DFT results

Crystal & Space group & Theory & Result \\
\hline
Cs2NpO2Cl4 & C2/m & r2SCAN+U & magnetic moment at the Np site 0.82 Bohr magnetons; magnetic moment at the O site -0.04 Bohr magnetons \\
tetragonal AlNi$_{6}$Mn & P4/mmm, tetragonal & r²SCAN & magnetic moment at the Mn site 3.51 Bohr magnetons; magnetic moment at the Al site -0.04 Bohr magnetons \\
tetragonal Tl$_{2}$YEu & P4/mmm, tetragonal & r²SCAN & magnetic moment at the Eu site 6.95 Bohr magnetons; magnetic moment at the Y site -0.07 Bohr magnetons \\
Sr4NiRuO8 & Cmmm & r2SCAN+U & magnetic moment at the Ni site 1.18 Bohr magnetons; magnetic moment at the Ru site 1.54 Bohr magnetons \\
ZrTi3Fe2 & P4/mmm & r²SCAN & magnetic moment at the Fe site 1.54 Bohr magnetons \\
monoclinic BiGdLi$_{4}$O$_{6}$ & C2, monoclinic & r²SCAN & magnetic moment at the Gd site 6.84 Bohr magnetons \\
Ta6MnIn & Pm-3 & r²SCAN & magnetic moment at the Ta site -0.21 Bohr magnetons; magnetic moment at the Mn site 3.22 Bohr magnetons \\
monoclinic GaPdLi$_{4}$O$_{6}$ & C2, monoclinic & r²SCAN & magnetic moment at the Pd site 0.24 Bohr magnetons \\
La6YIn5 & Cmmm & r²SCAN & magnetic moment at the Y site 0.27 Bohr magnetons \\
Cr3MnIr12 & P4/mmm & r²SCAN & magnetic moment at the Mn site 3.43 Bohr magnetons \\
orthorhombic Mn$_{2}$AmCmO$_{6}$ & Pmn2$_{1}$, orthorhombic & r2SCAN+U & magnetic moment at the Mn site -3.33 Bohr magnetons; magnetic moment at the Am site 5.39 Bohr magnetons; Cm magnetic moment 6.39 Bohr magnetons \\
tetragonal PdRhFe$_{2}$ & P4/mmm, tetragonal & r²SCAN & magnetic moment at the Fe site 3.38 Bohr magnetons; magnetic moment at the Rh site 0.96 Bohr magnetons; magnetic moment at the Pd site 0.39 Bohr magnetons \\
orthorhombic In$_{5}$AuLa$_{6}$ & Immm, orthorhombic & r²SCAN & magnetic moment at the Au site 0.05 Bohr magnetons \\
triclinic MnNaRbS$_{3}$ & P-1, triclinic & r2SCAN+rVV10 & magnetic moment at the Mn site 2.98 Bohr magnetons \\
Fe2CoAl & Immm & r²SCAN & magnetic moment at the Fe site 2.70 Bohr magnetons; magnetic moment at the Co site 1.55 Bohr magnetons; magnetic moment at the Al site -0.11 Bohr magnetons \\
trigonal UCs$_{2}$Cl$_{6}$ & P-3m1, trigonal & r2SCAN+U & magnetic moment at the U site 1.88 Bohr magnetons \\
Cs2NaGdBr6 & Fm-3m & r2SCAN+rVV10 & magnetic moment at the Gd site 6.96 Bohr magnetons \\
monoclinic VCr$_{2}$Ag$_{2}$S$_{6}$ & C2/m, monoclinic & r²SCAN & magnetic moment at the Cr site 2.65 Bohr magnetons; magnetic moment at the V site 1.24 Bohr magnetons \\
triclinic Pd$_{3}$NiK$_{2}$F$_{12}$ & P1, triclinic & r2SCAN+U & magnetic moment at the Ni site 1.72 Bohr magnetons \\
Ba2NpRuO6 & Fm-3m & r²SCAN & magnetic moment at the Np site 1.37 Bohr magnetons; magnetic moment at the Ru site -0.31 Bohr magnetons; magnetic moment at the O site -0.05 Bohr magnetons \\
trigonal RuMgRbBr$_{6}$ & P312, trigonal & r2SCAN+rVV10 & magnetic moment at the Ru site 0.77 Bohr magnetons \\
orthorhombic Ni$_{10}$HfCa & Pmmm, orthorhombic & r²SCAN & magnetic moment at the Ca site -0.04 Bohr magnetons; magnetic moment at the Hf site -0.10 Bohr magnetons \\
tetragonal Mn$_{2}$NiN$_{2}$ & I4/mmm, tetragonal & r²SCAN & magnetic moment at the Ni site 0.13 Bohr magnetons \\
orthorhombic In$_{5}$Ir$_{6}$Mn & Cmmm, orthorhombic & r²SCAN & magnetic moment at the Mn site 4.06 Bohr magnetons \\